NaSbTe2 (#166) by r2SCAN+rVV10 -> effective mass of electrons 0.18 m_0
RbLu2CuSeS3 (Cmcm) by DFT-r2SCAN -> electron effective mass along [100] 0.29 m_0, electron m* (∥ b) 1.2 m_0, effective electron mass in the c direction 3.1 m_0